According to PBEsol, the (001) surface of SiN2 (Pa-3) (4.4 Å film) has a surface energy of 2.38 J/m^2.
At the r2SCAN level, the Cl_S defect (site 3 of 3) in AlLa3MgS7 (P63, #173) (1 out of 14) shows a lattice parameter a of 10.37 Å, a length of lattice vector c of 5.980 Å, a mean dopant–nearest-neighbour distance of 2.323 Å and a volumetric strain based on volume per atom of -0.120 %.
According to r²SCAN+D3(BJ), the N_O defect (site 2 of 3) in Sn3CdMg2O6 (P1, #1) (1 out of 12) has a lattice parameter a of 5.454 Å, a b-axis lattice constant of 5.389 Å, a length of lattice vector c of 7.824 Å, an average distance from the dopant site to its 4 nearest neighbors of 2.088 Å and a volumetric strain based on volume per atom of 0.617 %.
At the HSE03 level, the neutral V_Al defect (next to 10 Al and 2 Cu) in Al7Cu (P1, #1) (32-atom supercell) shows a density of electronic states g(E) within roughly 0.4 eV on either side of the Fermi level of 0.316 states/eV per atom.
At the PBEsol level, the neutral Vac_Se defect in NiSe2V2O10 (P-1, #2) (30-atom supercell) shows a mean outward NN displacement Δr around the defect of -0.219 Å and a maximum host-atom displacement Δr_max of 0.967 Å.
At the PBEsol level, the P_S defect in AcCsS2 (R-3m, #166) (1 out of 14) shows a net μ_spin per cell of 1 μB and a maximum site-projected spin moment of 0.598 μB.
According to r²SCAN+rVV10, the neutral V_F defect (2-fold site) in PdKRb2F6 (I4/m, #87) (30-atom host supercell, chemical potentials taken from the elemental phases) has a formation energy of 2.92 eV.
At the r2SCAN level, the neutral V_Pd defect in Pd2Ca2Sr (P4/mbm, #127) (30-atom supercell) shows a density of electronic states g(E) within roughly 0.4 eV on either side of the Fermi level of 0.460 states/eV per atom.
At the r²SCAN+D3(BJ) level, the neutral V_P defect (site 3 of 3) in ordered InP0.75Sb0.25 (R3m, #160) (32-atom supercell) (remark: doubtful) shows a net μ_spin per cell of 0.481 μB and a maximum site-projected spin moment of 0.077 μB.
According to r²SCAN+D3(BJ), Pt2Se3S (P-3m1) has an atomic volume of 20.5 Å3/atom.
At the BLYP level, Mo8WTa3 (001) (Immm, #71) (4.8 Å thick film) shows an E_vac − E_F of 3.23 eV.
According to rev-vdW-DF2, a 2D slab of stage-2 LiC12 (1L) has a cleavage energy E_cl of 0.46 J/m^2.
At the HSE06+D3(BJ) level, VTe5 (Cmcm, #63) shows a net magnetic moment μ of 0.17 μB per atom.
At the PET-MAD-S 1.6 (machine-learned potential) level, the neutral Zr_Hf defect in TaZr2HfN4 (P-6m2, #187) (32-atom host supercell, chemical potentials taken from the elemental phases) shows a formation energy of -0.08 eV.
According to r2SCAN, GaCuNiSr (R3m, #160) has a density of electronic states g(E) within roughly 0.4 eV on either side of the Fermi level of 0.531 states/eV per atom.
According to PBEsol+D4, the (001) facet of neptunium monosulfide (NpS) (Fm-3m, #225) (8.1 Å thick film) has a surface energy of 1.54 J/m^2.
At the HSE06 level, NiRu2Mo (100) (Imm2, #44) (8.1 Å thick film) shows a density of electronic states g(E) within roughly 0.2 eV on either side of the Fermi level of 0.720 states/eV per atom.
At the TM level, PbFe2Ba3O9 (P-3m1, #164) shows a net magnetic moment μ of 0.53 μB per atom.
At the rVV10 level, a 2D slab of Rh2BaF12 (P-1, #2) (1L) shows a cleavage energy E_cl of 0.29 J/m^2.
At the r²SCAN+rVV10 level, the (11-20) surface of Co2PdNi4 (R-3m) (6.3 Å film) shows a density of electronic states g(E) within roughly 0.2 eV on either side of the Fermi level of 0.972 states/eV per atom, a spin polarization around the Fermi energy of -70.21 % and a maximum site-projected spin moment of 2.172 μB.
At the HSEsol level, ZnHgMg2S4 (11-20) (P3m1, #156) (4.0 Å thick film) shows a theoretical lowest direct bandgap of 3.584 eV.
According to rMS-RPBEl, a neutral S interstitial in Cs2CdS2 (Ibam) (50-atom cell, from the pure elements) (remark: doubtful: it includes the strain energy of another functional's geometry) has a formation energy of 0.57 eV.
According to HSEsol+SOC, a slab cut parallel to the (100) plane of InAg5Sr (~7 Å thick, outermost Ag replaced by Hg) has an E_vac − E_F of 4.09 eV.
According to PBEsol, ScCaSe2 (100) (P4/nmm, #129) (7.9 Å thick film) has a surface energy of 0.85 J/m^2.
According to PBEsol, SnBa2Te3 (11-20) (P-3m1, #164) (7.1 Å thick film) has an electron affinity χ of 3.00 eV.
According to r2SCAN, the neutral V_Ge defect (12-fold site) in Sc10Ge4N3 (I4/mmm, #139) (34-atom supercell) has a density of electronic states g(E) within roughly 0.4 eV on either side of the Fermi level of 0.666 states/eV per atom.
At the LDA level, the neutral V_Ag defect in Cu2AgI4 (I-4, #82) (35-atom host supercell, chemical potentials taken from the elemental phases) (remark: doubtful: it includes the strain energy of another functional's geometry) shows a formation energy of 0.75 eV.
According to r²SCAN-L, ordered Zr0.5Ti0.5N (P-3m1, #164) has a density of electronic states g(E) within roughly 0.4 eV on either side of the Fermi level of 0.357 states/eV per atom.
At the r²SCAN+SOC level, the neutral V_Pt defect (site 2 of 6) in Ag2Pt3 (P1, #1) (30-atom simulation cell, Pt-rich chemical potentials) (remark: doubtful: it includes the strain energy of another functional's geometry) shows a formation energy of 1.25 eV.
At the LDA level, ScIBr (P21/m, #11) shows a theoretical bandgap of 0.00 eV.
At the r²SCAN+SOC level, a neutral Y vacancy in Sr2YS3 (P-3m1) (24-atom cell, from the pure elements) (remark: doubtful: it includes the strain energy of another functional's geometry) shows a formation energy of 1.86 eV.
At the mBJ level, the Zn_Na defect in BeNaAs (P63/mmc, #194) (1 out of 8) shows a theoretical max. energy gap near E_F of 0.703 eV and a theoretical E_gap (HOMO-LUMO) of 0.000 eV.